Calculated properties

tetragonal Ag2BaSiS4 [I-42m, tetragonal] by r²SCAN → formation energy -1.07 eV/atom
orthorhombic Ga3ZnTh2 [Fmmm, orthorhombic] by r²SCAN+rVV10 → formation energy -0.67 eV/atom
wurtzite InP [P63mc] by r²SCAN → formation energy -0.37 eV/atom [experimental value: InP (F-43m): formation enthalpy = -22.3 kcal/mol (298 K)]
orthorhombic Ni3NaO5 [Pnma, orthorhombic] by r²SCAN → formation energy -1.21 eV/atom
orthorhombic Al2Tc [Immm, orthorhombic] by r²SCAN → formation energy -0.46 eV/atom
ZrIn [P4/mmm] by r²SCAN → formation energy -0.43 eV/atom
cubic Sc4C3 [I-43d, cubic] by r²SCAN → formation energy -0.64 eV/atom
monoclinic SbBO3 [C2/c, monoclinic] by r²SCAN+rVV10 → formation energy -1.94 eV/atom